Calculated properties

| Compound | Space group | Method | Remark | Heat of formation [eV/atom] |
|---|---|---|---|---|
| rhombohedral MoRu$_{4}$Co | R3, no. 146 | r²SCAN+rVV10 | - | 0.08 |
| orthorhombic CaAlSi | Cmcm, no. 63 | revTPSS | doubtful: it includes the strain energy of another functional's geometry | -0.38 |
| tetragonal Fe$_{2}$CoGe | P4/mmm, no. 123 | HSE | - | -0.23 |
| h-TiAl$_{2}$ | - | HSE | - | -0.48 |
| rhombohedral Ir$_{6}$PbGe$_{5}$ | R32, no. 155 | r²SCAN | - | -0.22 |
| monoclinic GdSnO | C2/m, no. 12 | HSE | - | -2.09 |
| monoclinic AlGa$_{3}$NAs$_{3}$ | Pm, no. 6 | r²SCAN | - | -0.42 |
| trigonal HfV$_{3}$Ga$_{2}$N$_{2}$ | P3m1, no. 156 | GGA-PBEsol | - | -0.92 |